CaYAlTiO6 (P21) by r²SCAN => V/N 11 Å^3/atom
Ag11GaMoAs3Se16 (Pm) by r²SCAN+rVV10 => D$_{calc}$ 5.87 g/cm3, E$_{hull}$ (compound itself excluded from the hull) 92 meV per atom, cohesive energy E$_c$ 3.14 eV per atom, N(E$_F$) 0.24 per eV per atom
cubic Sc$_8$Ag$_4$Ga$_3$Sn (Pm$\bar{3}$m) by r²SCAN => modulus of elasticity in shear 43 GPa, Young's modulus (Y) 111 GPa
Sr$_3$Y$_2$Ge$_3$O$_{12}$ garnet, substitutional Ga impurity at the Ge site (GaGe) by derived from HSE06, and from the study of a defect (r²SCAN, against HSE06's band edges, with one trapped carrier's self-interaction removed) => ΔE between dopant acceptor level E$_A$ and nearest band edge 1.60 eV
rhombohedral RhCu$_7$Al$_6$ (R$\bar{3}$m) by r²SCAN => E$_{hull}$ (compound itself excluded from the hull) 25 meV per atom, N(E$_F$) 0.22 per eV per atom
AgO (P21/c), (110) surface by r²SCAN => surface energy γ 1.0 J/m2
monoclinic Ca$_8$In$_2$O$_{11}$ (C2/m) by HSE => computed smallest direct gap 3.61 eV
monoclinic Li$_4$MgZr$_3$N$_6$ (Cm) by r²SCAN => heat of formation -1.3 eV per atom